We ran r2SCAN meta-GGA on the 193Ir Mössbauer spectrum of Y8CoIr2 (space group C2/m) and found that its isomer shift against Ir metal (Ir) is 3.00 mm/s.

When the 193Ir Mössbauer spectrum of IrPd4In5 (space group P4/mmm) is calculated with r2SCAN meta-GGA, the isomer shift against Ir metal (Ir) is -1.44 mm/s.

When Ir-193 Mossbauer data on tetragonal ZrRh2Ir (space group P4/mmm) is calculated with r2SCAN meta-GGA, the isomer shift against Ir metal (Ir) is 1.01 mm/s.

We ran r2SCAN meta-GGA on Ir-193 Mossbauer data on cubic MnIrZn2 (space group Fm-3m) and found that its isomer shift against Ir metal (Ir) is -0.19 mm/s.

We ran r2SCAN meta-GGA on Ir-193 Mossbauer data on monoclinic K2Na2IrO4 (space group P2_1/c) and found that its isomer shift against Ir metal (Ir) is 1.78 mm/s.

When Ir-193 Mossbauer data on rhombohedral Mg2Ir3Si (space group R-3m) is calculated with r2SCAN meta-GGA, the isomer shift against Ir metal (Ir) is 0.41 mm/s.

When Ir-193 Mossbauer data on rhombohedral NiIrF6 (space group R-3) is calculated with r2SCAN meta-GGA, the isomer shift against Ir metal (Ir) is -1.87 mm/s.

We ran r2SCAN meta-GGA on Ir-193 Mossbauer data on orthorhombic Co5Ir (space group Cmmm) and found that its isomer shift against Ir metal (Ir) is 0.77 mm/s.

We ran r2SCAN meta-GGA on Ir-193 Mossbauer data on tetragonal Sc5Ir4Si10 (space group P4/mbm) and found that its isomer shift against Ir metal (Ir) is 0.75 mm/s.

We ran r2SCAN meta-GGA on Ir-193 Mossbauer data on tetragonal LaRuIrGe2 (space group I-4m2) and found that its isomer shift against Ir metal (Ir) is -0.44 mm/s.

We ran r2SCAN meta-GGA on Ir-193 Mossbauer data on monoclinic GaIrO4 (space group P2_1/c) and found that its isomer shift against Ir metal (Ir) is -0.10 mm/s.

We ran r2SCAN meta-GGA on Ir-193 Mossbauer data on tetragonal RuIrGa2 (space group P4/mmm) and found that its isomer shift against Ir metal (Ir) is -1.02 mm/s.

We ran r2SCAN meta-GGA on the 193Ir Mössbauer spectrum of SrNiIrB2 (space group I-4m2) and found that its isomer shift against Ir metal (Ir) is 1.18 mm/s.

We ran r2SCAN meta-GGA on Ir-193 Mossbauer data on cubic W3Ir2N (space group P4_132) and found that its isomer shift against Ir metal (Ir) is 0.80 mm/s.

We ran r2SCAN meta-GGA on the 193Ir Mössbauer spectrum of K2NaIrF6 (space group I4/m) and found that its isomer shift against Ir metal (Ir) is -3.04 mm/s.

We ran r2SCAN meta-GGA on Ir-193 Mossbauer data on rhombohedral CmIrH6 (space group R-3m) and found that its isomer shift against Ir metal (Ir) is 0.77 mm/s.